Crystal  Symmetry  Functional  Density of states within about 0.4 eV of the Fermi energy [states/eV per atom]
orthorhombic PtSi  Pnma  r²SCAN  0.228